Calculations on a slab model of the orthorhombic Pca21 HfO2 (011) surface (free-standing, 8 cation layers) (polar axis c, with 1 NH3 taken up on each face per 37 Å² cell) with r2SCAN+rVV10 (remark: not checked against measurements; includes the effect of the field from its faces' net charge; the bare film is only metastable; it may have no barrier to the lower form; only metastable) yield an energy of adsorption on the initially bare film, per NH3 (negative when energetically favoured) of -1.509 eV.
Calculations on the reaction AsH2C(CH3)3(g) → AsHC(CH3)3* + H* (dissociative adsorption; AsHC(CH3)3 goes to the Ga atom and H to the As atom) at two bonded surface atoms (bare Ga and bare As) on clean GaAs(111)A-2×2 (1.66 nm² cell) with transition-state theory on rev-vdW-DF2//r2SCAN+rVV10 (remark: r2SCAN+rVV10 missed its lab check on barriers) yield a log10 of the surface reaction rate constant in s⁻¹, starting from the adsorbed state, at 400 °C of 4.9, a log10 of the surface reaction rate constant in s⁻¹, starting from the adsorbed state, at 550 °C of 6.4 and a log10 of the surface reaction rate constant in s⁻¹, starting from the adsorbed state, at 700 °C of 7.4.
Calculations on La on the Zr site adjacent to Y on the Zr site in ZrSiO4 (I4_1/amd, No. 141) (charge 0, spin 1, about C1 symmetry) with HSE06 hybrid DFT (remark: the defect's images may have set the spin's place) yield an integrated spin density summed over all La sites of 0.02 electrons, an integrated spin density summed over all O sites of 2.05 electrons, an integrated spin density summed over all Si sites of -0.03 electrons, an integrated spin density summed over all Y sites of 0.00 electrons and an integrated spin density summed over all Zr sites of -0.03 electrons.
Calculations on O vacancy with added N near the amorphous Hf0.5Zr0.5O2/amorphous SiO2 interface (1.2 Å into the amorphous Hf0.5Zr0.5O2 from interface 1) with r2SCAN meta-GGA (remark: one site in one model; shallow levels aren't counted; the passivant doesn't stay bonded at the defect; the defect moves or rebonds away from this site; includes a wider rearrangement of the stack; a more oxidized form may be more stable) yield a most stable defect charge state with the Fermi energy at the amorphous Hf0.5Zr0.5O2 valence-band edge of 5 e and a defect charge state with the Fermi level at the conduction band edge of amorphous Hf0.5Zr0.5O2 of -1 e.
With HSE06 on r2SCAN geometries, we obtain for an O atom (bonded to 2 In and 2 Zn at 1.94 to 2.16 Å) in amorphous oxide of In and Zn in the atomic ratio 1:1 (defect-free, quenched sample 5) (remark: such values missed their lab check; a learned potential made the glass) a ¹⁷O QCC (C_Q) of -2.65 MHz.
With DFT (PBEsol), we obtain for a kink in a ledge lying along [001] on the (110) surface plane of W (Im-3m, No. 229) (unreconstructed, from the vicinal (14 7 -1) surface with kinks 11.0 Å apart and terraces 6.7 Å wide, mean over the W atoms with 8 neighbours within 3.28 Å) an outward relaxation perpendicular to the vicinal surface relative to the bulk-terminated position of -0.20 Å, an average relative bond-length change Δd/d_bulk of -3.0 % and a centroid of the occupied d-projected DOS with respect to EF of -2.25 eV.
Calculations on Re on Mo's site in amorphous Mo2C (mean over sites) with PBEsol on r2SCAN geometries (remark: not checked against measurements; a learned potential made the glass) yield a substitution energy with bulk Re and bulk Mo as reference states of 0.24 eV.
With transition-state theory on r2SCAN+rVV10, we obtain for a single W adatom on bare CoSi2(111), ending in a Si-Co-Si trilayer (remark: this method missed its lab check on barriers) a per-path rate constant for hopping in the lowest-barrier direction at 25 °C of 2.6e-38 s⁻¹, a per-path rate constant for hopping in the lowest-barrier direction at 100 °C of 3.5e-28 s⁻¹, a per-path rate constant for hopping in the lowest-barrier direction at 250 °C of 1.2e-16 s⁻¹ and a per-path rate constant for hopping in the lowest-barrier direction at 400 °C of 2.9e-10 s⁻¹.
Calculations on the gas-phase abstraction TaH3Cp2 + Br → TaH2Cp2 + HBr with ωB97X-D3(BJ) yield a q_Hirshfeld(Ta) in product 1 of 0.26 e, a d(Br–H) of the new bond in the second product of 1.42 Å, a Br-H Mayer BO (bond formed, product 2) of 0.99 and a Br Hirshfeld charge (product 2) of -0.10 e.
With DFT (PBEsol), we obtain for SrHfO3 (perovskite, 8 f.u. cell, 1 Cd in place of Sr) (stress-free, space group P-4m2, pseudocubic axes a ≤ b ≤ c, single domain at 0 K and fixed strain) (remark: not checked against measurements) a dielectric constant along c between fields of ±1 MV/cm of 48.2, an induced polarization along c at 1 MV/cm of 4.18 μC cm⁻² and a c-axis energy storage density (ESD) at 1 MV/cm of 2.03 J/cm³.
With r2SCAN meta-GGA, we obtain for As on the N site adjacent to B on the Ga site in wurtzite GaN (P6_3mc, No. 186) (charge +2, C1 symmetry, local vibrational mode: the 7th highest of 8, in a phonon gap) (remark: its lab check passed, but had no case like this) a mode frequency (harmonic) of 390 cm-1 and a harmonic LVM frequency for ¹⁰B instead of ¹¹B at the defect B site of 393 cm-1.
Calculations on the reaction PHC(CH3)3* → PH* + H* + CH2C(CH3)2(g) (β-hydride elimination; the group's β H atom goes to a surface As atom that is bonded to its site) at two bonded surface atoms (Al-PHC(CH3)3 and As-H) on otherwise clean AlAs(110) (1.36 nm² cell) with transition-state theory on RPBE//r2SCAN+rVV10 (remark: not checked against measurements; a lower path may exist) yield a log10 of the rate constant in s⁻¹ at 400 °C of -7.4, a log10 of the rate constant in s⁻¹ at 550 °C of -3.5 and a log10 of the rate constant in s⁻¹ at 700 °C of -0.7.
Calculations on O vacancy with added H near the amorphous HfO2/amorphous SiO2 interface (5.5 Å into the amorphous SiO2 from interface 1) with HSE06 hybrid DFT (remark: one site in one model; the passivant doesn't stay bonded at the defect; this method missed its lab check) yield an isotropic part of the 29Si hyperfine tensor at the atom with the largest spin, charge state +2 of -1081.0 MHz.
With r2SCAN meta-GGA, we obtain for a free-standing (111) slab, 0.62 nm thick, of NiSi2 (Fm-3m, No. 225) (6 atomic layers, both faces Si-terminated and cut 0.78 Å above the next Ni layer, 300 K, current along [10-1]) (remark: not checked against measurements; magnetic here, unlike the bulk, perhaps spuriously; another spin state competes) a ballistic Landauer conductance per unit width at μ − EF = -0.1 eV of 4.04 G₀/nm and a ballistic Landauer conductance per unit width at μ − EF = +0.1 eV of 4.40 G₀/nm.
With r2SCAN ΔSCF on HSE06 geometries, we obtain for an Al atom (bonded to 3 O at 1.86 to 1.90 Å and 1 Zr at 3.03 Å; 1.7 Å from the defect's centre; 1.7 Å into the amorphous Al2O3 from the interface) at an O vacancy (charge -1; spin moment 1 μB; 0.1 Å into the amorphous Al2O3 from the interface) in a stack of ZrO2 on Al2O3 (both amorphous) (remark: atoms' shifts narrowly missed their lab check; one small model of the interface; the mean of any spin-split line; the frozen core made Al's shifts 12% off in test molecules) an Al 2p core-level shift (CLS) referenced to the same atom in the defect-free cell of -1.60 eV.
With LAK on r2SCAN geometries, we obtain for an In atom (bonded to 5 O; 3.67 Å from the defect) at an O vacancy (charge +2; the missing O was bonded to 1 In and 2 Zn; nearest metals Zn at 2.0 Å, Zn at 2.1 Å, In at 2.3 Å, Zn at 3.2 Å and In at 3.6 Å) in amorphous oxide of In and Zn in the atomic ratio 5:1 (remark: such values missed their lab check, which had only other elements; a learned potential made the glass) a ¹¹⁵In NQCC (C_Q) of 366 MHz.